Computed values

| crystal | space group | case | method | remark | result |
|---|---|---|---|---|---|
| Na3ClF2 | P-3m1 | - | PBEsol | without LO-TO splitting | maximum zone-center phonon frequency (no LO-TO splitting) 318 1/cm |
| Zr-Pd compound ZrPd3 | Pm-3m | - | optPBE-vdW | - | density of states N(E) averaged over approximately E_F ± 0.2 eV 0.464 states/eV per atom; average Fermi velocity 2.381 10⁵ m/s |
| AlRbPH | P6_3mc | under biaxial strain of -1.5% in the (0001) plane | r2SCAN | - | elastic strain energy 3.483 meV per atom; avg. in-plane stress (+ = tension) -1.751 GPa |
| PtRhCuAl | P42/mmc | - | HSE06 | - | frequency of the lowest Γ-point optical mode (negative values denote imaginary frequencies) 78.26 1/cm |